## Co2Ag2Cu in I4mm
EAM (force field) results
lowest zone-centre optic mode frequency (negative when imaginary): 83.21 cm^-1

## rhombohedral BeHgZn₂S₄ in R3m
PET-OMAD-S (machine-learned potential) results
lowest zone-centre optic mode frequency (negative when imaginary): 26.95 cm^-1

## tetragonal V₄NO in I4₁md
PET-OMat-S (machine-learned potential) results
lowest zone-centre optic mode frequency (negative when imaginary): 163.4 cm^-1

## bromoform (CHBr₃) in P6₃, P = 4.5 GPa
HSE06+D3 results
lowest zone-centre optic mode frequency (negative when imaginary): 53.71 cm^-1

## FeCo4Ni in P6/mmm
DFT (PBEsol) results
lowest zone-centre optic mode frequency (negative when imaginary): -35.76 cm^-1

## orthorhombic FeCoPtNi in Pmmm
PET-OMat-S (machine-learned potential) results
lowest zone-centre optic mode frequency (negative when imaginary): 129.8 cm^-1

## tetragonal IrAuCd₂In₂ in P4/mmm
MACE-MPA-0 (machine-learned potential) results
lowest zone-centre optic mode frequency (negative when imaginary): 14.67 cm^-1

## Ga7NP6 in R3m
MACE-MPA-0 (machine-learned potential) results
lowest zone-centre optic mode frequency (negative when imaginary): 41.35 cm^-1

## Ba2NCl in R-3m
PET-OMat-S (machine-learned potential) results
lowest zone-centre optic mode frequency (negative when imaginary): 63.30 cm^-1

## tetragonal YAg₂Pb₂ in I4/mmm
DFT (PBEsol) results
lowest zone-centre optic mode frequency (negative when imaginary): 21.04 cm^-1

## tetragonal AgCa₂GaTe₄ in I4̄2m
MACE-MPA-0 (machine-learned potential) results
lowest zone-centre optic mode frequency (negative when imaginary): 22.61 cm^-1

## tetragonal Ru₂Co₂Cu in I4mm
r2SCAN meta-GGA results
remark: doubtful
lowest zone-centre optic mode frequency (negative when imaginary): 115.2 cm^-1

## tetragonal MnGe₂SeTe₂ in I4/mmm
DFT (PBEsol) results
remark: not the ground state
lowest zone-centre optic mode frequency (negative when imaginary): -59.09 cm^-1

## MnNi5 in Cmmm
MEAM (force field) results
lowest zone-centre optic mode frequency (negative when imaginary): 181.3 cm^-1

## orthorhombic PdCoCu₄ in Pmmm
EAM (force field) results
lowest zone-centre optic mode frequency (negative when imaginary): 63.71 cm^-1

## monoclinic W₅Cu in C2/m
DFT (PBEsol) results
lowest zone-centre optic mode frequency (negative when imaginary): -40.32 cm^-1

## rhombohedral C₆H₁₈Cr₂N₁₂ in R3̄
r²SCAN+rVV10 results
lowest zone-centre optic mode frequency (negative when imaginary): 70.29 cm^-1

## tetragonal Li₃GaTe₄ in I4̄2m
PET-OMat-S (machine-learned potential) results
lowest zone-centre optic mode frequency (negative when imaginary): 38.43 cm^-1

## cubic Au₃Sn in Fm3̄m
MACE-MPA-0 (machine-learned potential) results
lowest zone-centre optic mode frequency (negative when imaginary): 62.96 cm^-1

## monoclinic W₃Ta₂TiAl₂ in Pm
EAM (force field) results
lowest zone-centre optic mode frequency (negative when imaginary): 79.58 cm^-1

## monoclinic PtReS₄ in C2/m
rev-vdW-DF2 results
lowest zone-centre optic mode frequency (negative when imaginary): 87.05 cm^-1

## MgPb2ZnSe4 in I-4
PET-OMat-S (machine-learned potential) results
lowest zone-centre optic mode frequency (negative when imaginary): 37.32 cm^-1

## monoclinic C₄H₄N₈ in P2₁/c, P = 4 GPa
rVV10 results
lowest zone-centre optic mode frequency (negative when imaginary): 53.16 cm^-1

## tetragonal MnFeAu₄Ga₂ in P4/mmm
DFT (PBEsol) results
lowest zone-centre optic mode frequency (negative when imaginary): -28.58 cm^-1